First-principles data

When a sheet of TiReS3Se is calculated with GGA-PBE, the nearest-neighbor distance averaged over all atoms is 2.410 Å, the thickness t measured between outermost atomic centres is 3.225 Å, the lattice parameter a is 3.232 Å, the unit-cell edge length b is 5.691 Å and the ⟨dNN⟩ (Ti site, 6-fold coordination) is 2.469 Å.
We ran PET-OMAD-S (machine-learned potential) on ordered Sc0.5Al0.5N (P-3m1) (+1.5% (0001) biaxial strain) and found that its E_strain is 7.203 meV atom⁻¹ and its average in-plane stress (tensile positive) is 7.756 GPa.
We ran r2SCAN meta-GGA on Pt2Mo-type VNi2 (Immm) (+2% uniaxial strain along [100]) and found that its longest Ni bond length in the first coordination shell is 2.553 Å and its mean transverse strain ε_trans is -0.692 %.
When Sr2NbTiO6 (P4/mmm) is calculated with r2SCAN meta-GGA, the V/N is 12.6 Å³ per atom.
When fcc Cu is calculated with GGA-PBEsol (remark: doubtful), the Hill shear modulus is 62.05 GPa, the isotropic Young's modulus in the Voigt–Reuss–Hill (VRH) scheme is 166.5 GPa, the elastic modulus C11 is 217.0 GPa, the elastic modulus C12 is 153.7 GPa, the elastic modulus C44 is 97.19 GPa and the Hill-averaged Poisson ratio is 0.341. In the lab, Cu (Fm-3m) shows a shear modulus of 48.3 GPa (293 K, 99.9% purity), a Young's modulus of 125 GPa (fcc, 298 K), a C11 of 170.2 GPa (single crystal), a C12 of 121.4 GPa (fcc), a C44 of 75.4 GPa (fcc) and a Poisson's ratio of 0.355 (polycrystal, 300 K).
We ran GGA-PBEsol on MnPtNi2 (Pmm2) (-2.4% biaxial strain in the (010) plane) and found that its net magnetization is 1.18 μ_B/atom.
We ran GLLB-SC on BaSrTi2O6 (I4mm) (remark: doubtful) and found that its hole conductivity effective mass (directional harmonic mean) is 1.376 m_0.
We ran r²SCAN+rVV10 on BiAlSb2 (P-4m2) (remark: without LO-TO splitting) and found that its top zone-centre optical mode is 287 cm-1.